Calculated properties

Compound & Symmetry & Method & Result \\
\hline
MgNiIr & Imma & DFT-r2SCAN & avg. Bader charge (Mg) 1.64 e; avg. Bader charge (Ni) -0.26 e; avg. Bader charge (Ir) -1.38 e \\
BaCaSn₃ & P4₂/mmc & DFT-r2SCAN & avg. Bader charge (Ba) 1.27 e; avg. Bader charge (Ca) 1.34 e; avg. Bader charge (Sn) -0.87 e \\
La4Ir2Ag5 & P2/m & DFT-r2SCAN & avg. Bader charge (La) 1.45 e; avg. Bader charge (Ir) -1.44 e; avg. Bader charge (Ag) -0.58 e \\
Ca₅InMg₄ & P4/mmm & DFT-r2SCAN & avg. Bader charge (Ca) 1.23 e; avg. Bader charge (Mg) -1.12 e; avg. Bader charge (In) -1.66 e \\
Ru₂Tm₅ & C2/c & DFT-r2SCAN & avg. Bader charge (Tm) 1.09 e; avg. Bader charge (Ru) -2.71 e \\
PdPt₅Sc₆ & Cmmm & DFT-r2SCAN & avg. Bader charge (Sc) 1.67 e; avg. Bader charge (Pd) -1.25 e; avg. Bader charge (Pt) -1.76 e \\
Mn7Sn(PO4)12 & P1 & r²SCAN+U & avg. Bader charge (Mn) 2.17 e; avg. Bader charge (Sn) 2.77 e; avg. Bader charge (P) 3.90 e; avg. Bader charge (O) -1.35 e \\
HfV2Ru5B2 & P4/mbm & DFT-r2SCAN & avg. Bader charge (Hf) 1.46 e; avg. Bader charge (V) 1.22 e; avg. Bader charge (Ru) -0.71 e; avg. Bader charge (B) -0.17 e \\
N₂Si₅Sr₆ & Pmmn & DFT-r2SCAN & avg. Bader charge (Sr) 1.36 e; avg. Bader charge (Si) -0.76 e; avg. Bader charge (N) -2.18 e \\
Bi₂Cs₃Y & Ibam & r²SCAN+rVV10 & avg. Bader charge (Cs) 0.68 e; avg. Bader charge (Y) 1.61 e; avg. Bader charge (Bi) -1.83 e \\
C₂₂H₂₈Br₂N₄O₂PtS₂ & P1̄ & r²SCAN+rVV10 & avg. Bader charge (N) -1.31 e; avg. Bader charge (H) 0.11 e; avg. Bader charge (Pt) 0.30 e; avg. Bader charge (C) 0.23 e; avg. Bader charge (O) -1.21 e; avg. Bader charge (S) 0.11 e \\
AgGeLi₄ & Cmcm & DFT-r2SCAN & avg. Bader charge (Li) 0.84 e; avg. Bader charge (Ag) -1.40 e; avg. Bader charge (Ge) -1.97 e \\
BeO₇Si₂Yb₂ & P4̄2₁m & DFT-r2SCAN & avg. Bader charge (Yb) 1.66 e; avg. Bader charge (Be) 1.77 e; avg. Bader charge (Si) 3.30 e; avg. Bader charge (O) -1.67 e \\
CNbScSn & P6₃mc & DFT-r2SCAN & avg. Bader charge (Sc) 1.56 e; avg. Bader charge (Nb) 1.30 e; avg. Bader charge (Sn) -0.83 e; avg. Bader charge (C) -2.03 e \\
K₂Sb₂Se₅ & P1̄ & r²SCAN+rVV10 & avg. Bader charge (K) 0.83 e; avg. Bader charge (Sb) 0.93 e; avg. Bader charge (Se) -0.70 e \\
AlTeY₃ & C2/m & r²SCAN+rVV10 & avg. Bader charge (Y) 1.30 e; avg. Bader charge (Al) -2.19 e; avg. Bader charge (Te) -1.72 e \\
Ba₅STe₄ & Immm & r²SCAN+rVV10 & avg. Bader charge (Ba) 1.42 e; avg. Bader charge (Te) -1.40 e; avg. Bader charge (S) -1.49 e \\
CrO₂₄Sb₃V₆ & R3 & r²SCAN+U & avg. Bader charge (Cr) 2.02 e; avg. Bader charge (V) 2.34 e; avg. Bader charge (Sb) 3.21 e; avg. Bader charge (O) -1.07 e \\
La₂Rh₂Sc₃ & C2/m & DFT-r2SCAN & avg. Bader charge (La) 0.76 e; avg. Bader charge (Sc) 1.09 e; avg. Bader charge (Rh) -2.39 e \\
CaCuGa₂Pt & I4̄m2 & DFT-r2SCAN & avg. Bader charge (Ca) 1.43 e; avg. Bader charge (Pt) -1.25 e; avg. Bader charge (Cu) -0.18 e; avg. Bader charge (Ga) 0.00 e \\
InLa₄Pd₁₂ & Im3̄m & DFT-r2SCAN & avg. Bader charge (La) 1.57 e; avg. Bader charge (Pd) -0.55 e; avg. Bader charge (In) 0.34 e \\
CaAu8Zn4 & I4/mmm & DFT-r2SCAN & avg. Bader charge (Ca) 1.49 e; avg. Bader charge (Au) -0.46 e; avg. Bader charge (Zn) 0.55 e \\
B₇Gd₃Mn & Cmcm & DFT-r2SCAN & avg. Bader charge (Gd) 1.44 e; avg. Bader charge (Mn) 0.67 e; avg. Bader charge (B) -0.71 e \\
Pt₃Ru₂V₃ & Immm & DFT-r2SCAN & avg. Bader charge (V) 1.21 e; avg. Bader charge (Ru) -0.29 e; avg. Bader charge (Pt) -1.01 e \\
CaIn₂Ni₄Y & Pmm2 & DFT-r2SCAN & avg. Bader charge (Ca) 1.31 e; avg. Bader charge (Y) 1.60 e; avg. Bader charge (Ni) -0.49 e; avg. Bader charge (In) -0.47 e \\
GaS₃Sb & P2₁/c & r²SCAN+rVV10 & avg. Bader charge (Ga) 1.35 e; avg. Bader charge (Sb) 1.28 e; avg. Bader charge (S) -0.88 e \\
Ba₂O₄V & Pnma & r²SCAN+U & avg. Bader charge (Ba) 1.58 e; avg. Bader charge (V) 2.01 e; avg. Bader charge (O) -1.29 e \\
LiNa₃Np₂S₆ & C2/m & DFT-r2SCAN & avg. Bader charge (Na) 0.87 e; avg. Bader charge (Li) 0.92 e; avg. Bader charge (Np) 2.05 e; avg. Bader charge (S) -1.27 e \\
CuHgO₅Pu & C2/c & r²SCAN+U & avg. Bader charge (Cu) 1.25 e; avg. Bader charge (Hg) 1.05 e; avg. Bader charge (Pu) 2.71 e; avg. Bader charge (O) -1.00 e \\
I₄KLiSr & P2₁/m & r²SCAN+rVV10 & avg. Bader charge (K) 0.85 e; avg. Bader charge (Li) 0.88 e; avg. Bader charge (Sr) 1.57 e; avg. Bader charge (I) -0.82 e \\
Cu2CdSiTeS3 & Cm & DFT-r2SCAN & avg. Bader charge (Cu) 0.46 e; avg. Bader charge (Cd) 0.86 e; avg. Bader charge (Si) 2.19 e; avg. Bader charge (Te) -0.52 e; avg. Bader charge (S) -1.15 e \\
CoNa₂Se₂ & Ibam & DFT-r2SCAN & avg. Bader charge (Na) 0.85 e; avg. Bader charge (Co) 0.68 e; avg. Bader charge (Se) -1.19 e \\